{"compound": "a-Al₂O₃ (7.2 F/nm²)", "system": "etch step HF(g) → F (on 1 Al) + H (on 1 O), with the surface's O-Al and O-Al parted (HF splitting its H-F bond, starting over Al and O), A_cell = 1.11 nm²", "method": "HSE06-D3(BJ)//r2SCAN+rVV10", "remark": "not checked against measurements; one patch of a glass that a learned potential made; other bonds change too; the surface is metastable, as it has a lower form", "ΔE_min of the same dissociation, separated reactants → lowest product found, any bonding [eV]": -1.94}
{"compound": "InAs(110) (clean surface)", "system": "etch step *AsH + HF(g) → F (on 1 In) + *AsH-H (HF splitting its H-F bond; once the site has reacted with 1 HF), A_cell = 1.57 nm²", "method": "rev-vdW-DF2//r2SCAN+rVV10", "remark": "not checked against measurements; other bonds change too", "ΔE_min of the same dissociation, separated reactants → lowest product found, any bonding [eV]": -0.55}
{"compound": "amorphous HfO₂ (6.7 F nm⁻²)", "system": "etch step *HfF5 + HF(g) → *HfF5-F + H (on 1 O) (HF splitting its H-F bond), at a site where one Hf atom starts bonded to F at 1.89, F at 2.06, F at 2.09, F at 2.15, F at 2.16, O at 1.96 Å, 1.19 nm² cell", "method": "rev-vdW-DF2//r2SCAN+rVV10", "remark": "not checked against measurements; an adsorbed atom ends beneath the surface; one patch of a glass that a learned potential made; one site of one small amorphous model; the surface is metastable, as it has a lower form", "net energy change ΔE from infinitely separated reactants to the lowest-energy product structure found for the same dissociation (whether or not bonded as in the equation) [eV]": -0.67}